First-principles data

We ran spin-polarised G0W0@r²SCAN on cubic Ni7MnO8 in Fm-3m, no. 225 (start: r²SCAN) and found that its margin from the conduction edge up to the lowest empty d level by G0W0 from r2SCAN is 0.00 eV.
We ran HSE06 on orthorhombic Rb2ZnH4 in Pnma, no. 62 and found that its calculated least direct gap is 5.23 eV and its calculated band gap with spin-orbit coupling is 5.19 eV.
When monoclinic strontium carbide is calculated with r²SCAN+rVV10, the formation energy is -0.14 eV/atom. Experimentally, SrC2 (I4/mmm) has a formation enthalpy of -75 kJ/mol (298 K).
When hexagonal MnNi6Ge6 in P6/mmm, no. 191 is calculated with r2SCAN, the largest atomic moment is 3.79 μB, the magnetisation is 0.00 T, the size of the spin polarisation at Fermi level is 0.00 % and the lead of parallel spins over the best other order is -69 meV per magnetic atom.
When Sc3SbS6 in R-3 is calculated with r²SCAN+rVV10, the net magnetic moment is 0.00 μB/atom.
When the (110) surface of NaBaAlWO6 in F-43m is calculated with r2SCAN (remark: may be polar), the surface energy is 3.08 J/m2.
When the (10-1) facet of monoclinic Zr6C5N in C2/m, no. 12 is calculated with r2SCAN, the work function is 3.53 eV.
When orthorhombic Co3Ni4ZnGa4 in Pmma, no. 51 is calculated with r2SCAN, the shear modulus is 56 GPa and the Young's modulus is 151 GPa.
We ran r2SCAN on triclinic Ba3LaBC25F5 in P1, no. 1 and found that its formation energy is -0.93 eV/atom.
When ScSbO3 in Pnma is calculated with HSE06+D3, the calculated least direct gap is 3.33 eV, the calculated band gap with spin-orbit coupling is 2.89 eV, the density is 5.46 g/cm³ and the energy above competing phases is 132 meV/atom.
When monoclinic Ac2Mo3S12 in C2/c, no. 15 is calculated with HSE06, the calculated least direct gap is 1.59 eV and the calculated band gap with spin-orbit coupling is 1.53 eV.
We ran r²SCAN+rVV10 on AuZn4 in I4/m and found that its calculated band gap is 0.00 eV.
We ran r2SCAN on KIrO2 in P63/mmc and found that its net magnetic moment is 0.00 μB/atom.
We ran r²SCAN+rVV10 on monoclinic Cd31CmPTe23S8 in Cm, no. 8 and found that its formation energy is -0.58 eV/atom.
When monoclinic Y2HfMo2Ge4 in P21/c, no. 14 is calculated with r2SCAN, the formation energy is -0.68 eV/atom.
We ran r2SCAN on YHf2GaN in Cmcm and found that its volume is 17.8 Å³/atom.
We ran r²SCAN+rVV10 on orthorhombic Ba3Sr(O2)4 in Cmmm, no. 65 and found that its volume is 15.7 Å³/atom.
When the (112) facet of tetragonal TaNb in P42/mmc, no. 131 is calculated with r2SCAN, the surface energy is 2.50 J/m2.
When orthorhombic Mg5Zn2AlSbTe7 in Pmm2, no. 25 is calculated with a search for surface states (r²SCAN+rVV10), the calculated part of the gap that surface states fill is 0.09 eV, the calculated reach of filled surface states into the gap is 0.02 eV and the calculated reach of empty surface states into the gap is 0.07 eV.
We ran r2SCAN on hexagonal ZrMnGe in P63mc, no. 186 and found that its net magnetic moment is 1.11 μB/atom.
We ran r2SCAN on monoclinic Cu2Hg2Be3SiTe8 in C2, no. 5 and found that its net magnetic moment is 0.00 μB/atom.
We ran HSE06 on tetragonal AgInSiS4 in I-4, no. 82 and found that its calculated band gap is 2.91 eV.
When the (102) facet of tetragonal BeZnGe2As4 in P-42c, no. 112 is calculated with r2SCAN, the surface energy is 0.84 J/m2.
We ran HSE06 on hexagonal RbNbTe2 in P63/mmc, no. 194 and found that its calculated least direct gap is 0.91 eV and its calculated band gap with spin-orbit coupling is 0.78 eV.